Computed values

Si2CGe (space group No. 115) | r2SCAN meta-GGA | frequency of the lowest Γ-point optical mode (negative values denote imaginary frequencies) 93.19 cm⁻¹
Rb2CsKAg4Se4 (space group No. 12) | PET-OMat-S (machine-learned potential) | frequency of the lowest Γ-point optical mode (negative values denote imaginary frequencies) 33.85 cm⁻¹
NbS2 (space group No. 166) | BEEF-vdW | frequency of the lowest Γ-point optical mode (negative values denote imaginary frequencies) 202.9 cm⁻¹
TaVN2 (space group P-6) | PET-OMat-S (machine-learned potential) | frequency of the lowest Γ-point optical mode (negative values denote imaginary frequencies) 168.2 cm⁻¹
PbSn4SeTe4 (space group I4/mmm) | r2SCAN meta-GGA | frequency of the lowest Γ-point optical mode (negative values denote imaginary frequencies) -51.30 cm⁻¹
K2CaHfS4 (space group No. 10) | vdW-DF2 | frequency of the lowest Γ-point optical mode (negative values denote imaginary frequencies) -25.17 cm⁻¹
Zr2IrPtCu2Al2 (space group No. 115) | DFT (PBEsol) | frequency of the lowest Γ-point optical mode (negative values denote imaginary frequencies) 21.92 cm⁻¹
ScInN2 (space group P3m1), at 12 GPa | DFT (PBEsol) | frequency of the lowest Γ-point optical mode (negative values denote imaginary frequencies) 167.2 cm⁻¹ | average lattice thermal conductivity at room temperature 41.71 W/mK | κ_L perpendicular to c at room temperature 36.65 W/mK | c-axis component of the lattice thermal conductivity tensor at room temperature 51.84 W/mK | mean κ_lat of the monoisotopic crystal at room temperature 41.80 W/mK